Calculated properties

Crystal  Theory  Shortest interatomic distance across the interface [angstrom]  Interfacial dipole energy [eV]
hexagonal Zr(10-10) grown on β-YSF(0001)  r²SCAN+rVV10  2.07  -0.54